First-principles data

[ωB97M-V//ωB97X-D3(BJ)] the gas-phase dissociation CdH⁺ → Cd⁺ + H (remark: not checked against measurements): energy change on dissociation at 0 K = 2.13 eV